Calculated properties

[RPBE//r2SCAN+rVV10] rearranged form of amorphous Al2O3 with OH, after replacing 3.6 OH per nm² by Cl, reaction OH(surface) + HCl(g) → Cl(surface) + H2O(g), 1.11 nm² cell (remark: not checked against measurements; a rebuilt layer, which a real surface needn't reach; one patch of a glass that a learned potential made): average reaction energy from zero to this coverage = -0.16 eV, interval-averaged reaction energy (coverage from 1.8/nm² to the current coverage) = -0.29 eV
[r2SCAN+rVV10] hydroxylated β-Ga2O3(010), with 5.8 terminal OH and 5.8 bridging OH per nm², after adsorbing 2.9 HF per nm², reaction HF(g) → HF(surface, split or whole), 1.37 nm² cell (remark: not checked against measurements; the starting surface has a lower form): average reaction energy from zero to this coverage = -1.42 eV, interval-averaged reaction energy (coverage from 1.5/nm² to the current coverage) = -1.32 eV
[HSE06//r2SCAN+rVV10] 4H-SiC(000-1), with one H on each top C atom, after adsorbing 4.1 H per nm², reaction 1/2 H2(g) → H(surface), 0.98 nm² cell (remark: r2SCAN+rVV10 missed its lab check on metals; a rebuilt layer, which a real surface needn't reach; on the hexagonally stacked one of this polytype's two terraces): average reaction energy from zero to this coverage = 0.37 eV, interval-averaged reaction energy (coverage from 2.0/nm² to the current coverage) = 0.39 eV
[RPBE//r2SCAN+rVV10] rearranged form of amorphous SiO2 with free OH, after adsorbing 2.8 HF per nm², reaction HF(g) → HF(surface, split or whole), 1.45 nm² cell (remark: not checked against measurements; a rebuilt layer, which a real surface needn't reach; its edge-sharing tetrahedra may be unusually reactive; one patch of a glass that a learned potential made): interval-averaged reaction energy (coverage from 1.4/nm² to the current coverage) = -0.82 eV
[rev-vdW-DF2//r2SCAN+rVV10] initially bare rutile GeO2(110), after replacing 8.4 O per nm² by S, reaction O(surface) + H2S(g) → S(surface) + H2O(g), 1.07 nm² cell (remark: not checked against measurements; a rebuilt layer, which a real surface needn't reach; sensitive to the slab's thickness): average reaction energy from zero to this coverage = 0.06 eV, interval-averaged reaction energy (coverage from 5.6/nm² to the current coverage) = 0.24 eV
[RPBE//r2SCAN+rVV10] Si0.5Ge0.5(100)-(2×1), with one H on each dimer atom, after adsorbing 6.5 O per nm², reaction 1/2 O2(g) → O(surface), 1.23 nm² cell (remark: r2SCAN+rVV10 missed its lab check on metals; a rebuilt layer, which a real surface needn't reach; one random arrangement of the alloy): interval-averaged reaction energy (coverage from 3.3/nm² to the current coverage) = -3.56 eV
[rev-vdW-DF2//r2SCAN+rVV10] Ag(111) + 3.5 O/nm² (adsorbed on the bare surface), reaction 1/2 O2(g) → O(surface), 0.86 nm² supercell (remark: r2SCAN+rVV10 missed its lab check): average reaction energy from zero to this coverage = -0.49 eV, interval-averaged reaction energy (coverage from 1.2/nm² to the current coverage) = -0.48 eV
[(RPA+rSE)@PBEsol//r2SCAN+rVV10] 18.8 O per nm² adsorbed on Ge(100)-(2×1) with both atoms of every dimer singly capped by H, reaction H2O(g) → O(surface) + H2(g), 1.28 nm² supercell (remark: r2SCAN+rVV10 missed its lab check on metals; a rebuilt layer, which a real surface needn't reach): average reaction energy from zero to this coverage = -0.46 eV
[HSE06//r2SCAN+rVV10] initially bare rutile SnO2(110) surface at HBr coverage of 4.7 nm⁻², reaction HBr(g) → HBr(surface, split or whole), 1.29 nm² supercell (remark: not checked against measurements; its electronic state is in doubt; sensitive to the slab's thickness): average reaction energy from zero to this coverage = -1.77 eV, interval-averaged reaction energy (coverage from 3.1/nm² to the current coverage) = -1.07 eV
[RPBE//r2SCAN+rVV10] GaN (10-10) surface, bare before adsorption, with 2.0 × 10¹⁴ Cl atoms/cm² adsorbed, reaction Cl(g) → Cl(surface), 0.99 nm² supercell (remark: not checked against measurements): average reaction energy from zero to this coverage = -2.45 eV
[HSE06//r2SCAN+rVV10] (10-10) face of β-Si3N4, initially adsorbate-free, following HBr uptake of 0.8 molecules/nm², reaction HBr(g) → HBr(surface, split or whole), 1.32 nm² supercell (remark: not checked against measurements; a rebuilt layer, which a real surface needn't reach): average reaction energy from zero to this coverage = -4.05 eV
[rev-vdW-DF2//r2SCAN+rVV10] Rh(100) + 3.5 H/nm² (adsorbed on the bare surface), reaction H(g) → H(surface), 1.15 nm² supercell (remark: r2SCAN+rVV10 missed its lab check): average reaction energy from zero to this coverage = -2.95 eV
[RPBE//r2SCAN+rVV10] Ta(110) + 3.3 Cl/nm² (adsorbed on the bare surface), reaction 1/2 Cl2(g) → Cl(surface), 0.92 nm² supercell (remark: r2SCAN+rVV10 missed its lab check): average reaction energy from zero to this coverage = -2.97 eV, interval-averaged reaction energy (coverage from 1.1/nm² to the current coverage) = -3.00 eV
[rev-vdW-DF2//r2SCAN+rVV10] initially clean monoclinic WO3(001) with 0.9 O per nm² each replaced by 2 F, reaction O(surface) + F2(g) → 2 F(surface) + 1/2 O2(g), 1.08 nm² supercell (remark: not checked against measurements): average reaction energy from zero to this coverage = -3.73 eV
[RPBE//r2SCAN+rVV10] GaAs (110) surface, bare before adsorption, with 17.7 × 10¹⁴ F atoms/cm² adsorbed, reaction F(g) → F(surface), 1.35 nm² supercell (remark: r2SCAN+rVV10 missed its lab check on metals; a rebuilt layer, which a real surface needn't reach): average reaction energy from zero to this coverage = -3.95 eV
[rev-vdW-DF2//r2SCAN+rVV10] W(110) + 10.6 N/nm² (adsorbed on the bare surface), reaction 1/2 N2(g) → N(surface), 0.85 nm² supercell (remark: r2SCAN+rVV10 missed its lab check; a rebuilt layer, which a real surface needn't reach): average reaction energy from zero to this coverage = -1.63 eV, interval-averaged reaction energy (coverage from 7.1/nm² to the current coverage) = -1.19 eV
[RPBE//r2SCAN+rVV10] initially bare Si-Co-Si-trilayer-terminated CoSi2(111) after adsorption of 12.8 N per nm², reaction N(g) → N(surface), 1.10 nm² supercell (remark: not checked against measurements; a rebuilt layer, which a real surface needn't reach): average reaction energy from zero to this coverage = -5.84 eV
[r2SCAN+rVV10] Nb(110) + 6.5 Br/nm² (adsorbed on the bare surface), reaction HBr(g) → Br(surface) + 1/2 H2(g), 0.92 nm² supercell (remark: this method missed its lab check): average reaction energy from zero to this coverage = -2.86 eV
[r2SCAN+rVV10] Ru(10-10) + 8.7 H/nm² (adsorbed on the bare surface), reaction H(g) → H(surface), 0.92 nm² supercell (remark: this method missed its lab check; its electronic state is in doubt; r2SCAN+rVV10's magnetism here may be an artefact): average reaction energy from zero to this coverage = -2.99 eV
[rev-vdW-DF2//r2SCAN+rVV10] AlN(10-10) terminated by one OH per top Al and one H per top N, after OH→Br substitution of 1.1 per nm², reaction OH(surface) + 1/2 Br2(g) → Br(surface) + 1/2 O2(g) + 1/2 H2(g), 0.93 nm² supercell (remark: not checked against measurements; the starting surface has a lower form): average reaction energy from zero to this coverage = 1.84 eV
[rev-vdW-DF2//r2SCAN+rVV10] TiN (100) surface, bare before adsorption, with 1.4 × 10¹⁴ I atoms/cm² adsorbed, reaction I(g) → I(surface), 0.71 nm² supercell (remark: not checked against measurements): average reaction energy from zero to this coverage = -2.92 eV
[HSE06//r2SCAN+rVV10] bare 2×1-reconstructed diamond(100), dimers symmetric, following chlorine adsorption to 11.9 × 10¹⁴ cm⁻², reaction HCl(g) → Cl(surface) + 1/2 H2(g), 1.01 nm² supercell (remark: r2SCAN+rVV10 missed its lab check on metals; r2SCAN+rVV10's magnetism here may be an artefact): average reaction energy from zero to this coverage = -0.21 eV
[r2SCAN+rVV10] Si(111) (top Si atoms each bonded to one OH) after replacing 7.8 OH/nm² with F, reaction OH(surface) + HF(g) → F(surface) + H2O(g), 1.15 nm² supercell (remark: this method missed its lab check on metals): average reaction energy from zero to this coverage = -0.30 eV, interval-averaged reaction energy (coverage from 5.2/nm² to the current coverage) = -0.27 eV
[RPBE//r2SCAN+rVV10] hexagonal La2O3 (0001), bare before modification, with 3.3 O/nm² substituted by 2 Cl each, reaction O(surface) + Cl2(g) → 2 Cl(surface) + 1/2 O2(g), 1.20 nm² supercell (remark: not checked against measurements; a rebuilt layer, which a real surface needn't reach): average reaction energy from zero to this coverage = -1.96 eV
[RPBE//r2SCAN+rVV10] ZrN (100) surface, bare before adsorption, with 19.1 × 10¹⁴ O atoms/cm² adsorbed, reaction O(g) → O(surface), 0.84 nm² supercell (remark: not checked against measurements; a rebuilt layer, which a real surface needn't reach; the slab may be too thin): average reaction energy from zero to this coverage = -5.93 eV
[r2SCAN+rVV10] Cu(100) + 3.9 S/nm² (adsorbed on the bare surface), reaction S(g) → S(surface), 1.01 nm² supercell (remark: this method missed its lab check): average reaction energy from zero to this coverage = -5.32 eV
[RPBE//r2SCAN+rVV10] 1L-MoS2 after adsorption of 5.7 H/nm², reaction 1/2 H2(g) → H(surface), 1.40 nm² supercell (remark: not checked against measurements; a rebuilt layer, which a real surface needn't reach; its electronic state is in doubt): average reaction energy from zero to this coverage = 1.11 eV, interval-averaged reaction energy (coverage from 2.9/nm² to the current coverage) = 1.05 eV
[RPBE//r2SCAN+rVV10] initially bare NiSi(010), in the setting Pnma, whose b is the shortest axis, after adsorbing 28.3 O per nm², reaction 1/2 O2(g) → O(surface), 1.13 nm² cell (remark: not checked against measurements; a rebuilt layer, which a real surface needn't reach; r2SCAN+rVV10's magnetism here may be an artefact; the starting surface has a lower form): average reaction energy from zero to this coverage = -3.37 eV, interval-averaged reaction energy (coverage from 21.3/nm² to the current coverage) = -3.26 eV
[RPBE//r2SCAN+rVV10] Au(100) + 5.9 H/nm² (adsorbed on the bare surface), reaction 1/2 H2(g) → H(surface), 1.34 nm² supercell (remark: r2SCAN+rVV10 missed its lab check): average reaction energy from zero to this coverage = 0.22 eV, interval-averaged reaction energy (coverage from 3.0/nm² to the current coverage) = 0.22 eV
[RPBE//r2SCAN+rVV10] initially bare rutile TiO2(110), after replacing 7.8 O per nm² by S, reaction O(surface) + H2S(g) → S(surface) + H2O(g), 1.15 nm² supercell (remark: not checked against measurements; sensitive to the slab's thickness): average reaction energy from zero to this coverage = 0.83 eV, interval-averaged reaction energy (coverage from 5.2/nm² to the current coverage) = 0.78 eV
[HSE06//r2SCAN+rVV10] Y2O3(111) (bixbyite phase, hydroxylated, 3.1 μ-OH/nm²) + 4.1 adsorbed HCl/nm², reaction HCl(g) → HCl(surface, split or whole), 1.94 nm² supercell (remark: not checked against measurements; a rebuilt layer, which a real surface needn't reach): average reaction energy from zero to this coverage = -1.88 eV, interval-averaged reaction energy (coverage from 3.1/nm² to the current coverage) = -1.14 eV
[rev-vdW-DF2//r2SCAN+rVV10] initially bare cubic TaN(100), after adsorbing 5.2 H per nm², reaction 1/2 H2(g) → H(surface), 0.77 nm² cell (remark: not checked against measurements; r2SCAN+rVV10's magnetism here may be an artefact; the slab may be too thin; the starting surface has a lower form): average reaction energy from zero to this coverage = -0.28 eV, interval-averaged reaction energy (coverage from 2.6/nm² to the current coverage) = -0.25 eV